Simulation summary

[PBEsol] Mg2LaTaO6 in R3: minimum optical phonon frequency ω_min at the Γ point (imaginary modes negative) = 112.9 cm⁻¹, ⟨ε∞⟩ = 4.351, directionally averaged long-wavelength refractive index = 2.086, birefringence n∥ − n⊥ relative to the optic axis = -0.071
[SevenNet-0 (machine-learned potential)] BaAuSeF in P4/nmm: minimum optical phonon frequency ω_min at the Γ point (imaginary modes negative) = -72.67 cm⁻¹